Simulation summary

With HSE (33% exact exchange) defect and phase energies in mass action, we obtain for 1000 °C-grown ZnSe + 50% ZnTe alloy (anion share 0.5, Li dopant at 10^16 atoms/cm³) a solid solubility as log10(atoms/cm³) of 20.44 and a μ − μ_sat of -1.22 eV.

With HSE06 defect and phase energies in mass action, we obtain for GaSe (dopant: Cd, doping density: 10^17.55/cm³, growth: 800 °C at anion share 1) a solid solubility as log10(atoms/cm³) of 16.98 and a μ − μ_sat of 0.222 eV.

Calculations on GaAs (dopant: Be, doping density: 10^19.4/cm³, growth: 950 °C at anion share 0.5) with HSE (33% exact exchange) defect and phase energies in mass action yield a solid solubility as log10(atoms/cm³) of 20.22 and a μ − μ_sat of -0.411 eV.

With HSE06 defect energies in mass-action equilibrium, we obtain for (Mg, Ag)-codoped CuScO₂ (10^20.7 and 10^20.5 cm⁻³, respectively) grown with copper share 0.5 and anion share 1 at 950 °C a solid solubility as log10(atoms/cm³) of 19.93 and a μ − μ_sat of 0.348 eV.

Calculations on 10^17 cm⁻³ Mg-doped CuGaSe2 from growth at 950 °C, Cu share 0.7 and anion share 1 with VASP (PBEsol with hybrid band edges) (remark: a lower limit) yield a solid solubility as log10(atoms/cm³) of 21.50.

Calculations on ZnTe (dopant: Li, doping density: 10^20/cm³, growth: 1000 °C at anion share 0.98) with HSE (33% exact exchange) defect and phase energies in mass action yield a solid solubility as log10(atoms/cm³) of 20.47 and a μ − μ_sat of -0.0872 eV.

Calculations on 1000 °C-grown GaAs + 20% GaP alloy (anion share 0.53, Be dopant at 10^19.9 atoms/cm³) with HSE (33% exact exchange) defect energies in mass action yield a solid solubility as log10(atoms/cm³) of 20.23.

With VASP (PBEsol), we obtain for 10^20.7 cm⁻³ Zn-doped CuInSe2 from growth at 650 °C, Cu share 1 and anion share 1 (remark: a lower limit) a solid solubility as log10(atoms/cm³) of 21.50.

Calculations on AlSb (dopant: Zn, doping density: 10^20.7/cm³, growth: 900 °C at anion share 0.6) with VASP (PBEsol) yield a solid solubility as log10(atoms/cm³) of 20.60 and a μ − μ_sat of 0.0619 eV.

With VASP (PBEsol), we obtain for MgTe (dopant: Li, doping density: 10^17.95/cm³, growth: 1000 °C at anion share 1) a solid solubility as log10(atoms/cm³) of 21.48 and a μ − μ_sat of -0.948 eV.